Calculated properties

aqueous-phase [Pt(C2H4NO2)2], square planar, singlet, ligand bound by 2 amine N and 2 carboxyl O; ligand, in any protonation state: glycinate
functional: ωB97M-V/SMD//B3LYP-D4 with no outer waters
intrinsic atomic orbital charge on Pt: 0.80 e
mean intrinsic atomic orbital charge per glycinate ligand: -0.40 e
intrinsic atomic orbital charge on the most positive H: 0.355 e

aqueous-phase [Pt(NO3)2(H2O)2], square planar, singlet, ligand bound by 2 O; ligand, in any protonation state: nitrate
functional: ωB97M-V/SMD//B3LYP-D4 with no outer waters
intrinsic atomic orbital charge on Pt: 0.94 e
mean intrinsic atomic orbital charge per NO3 ligand: -0.66 e
mean intrinsic atomic orbital charge per water ligand: 0.19 e
intrinsic atomic orbital charge on the most positive H: 0.452 e